InGaZnO₄ (amorphous), O atom (of a hydroxyl; neighbours Ga at 1.98 Å (which has 5 O), In at 2.21 Å (5 O), In at 2.54 Å (6 O); H at 0.975 Å; 0.98 Å from the defect) at interstitial H (charge +1; as a hydroxyl; nearest metals Ga at 2.5 Å, In at 2.7 Å, In at 2.8 Å, Ga at 3.1 Å and In at 3.1 Å) / HSE06 ΔSCF on r2SCAN geometries (remark: a learned potential made the glass; without the cell's charged background, about 0.2 eV higher per unit of positive charge) / core-electron binding energy shift ΔCEBE of O 1s from the O mean in the defect-free film: 1.98 eV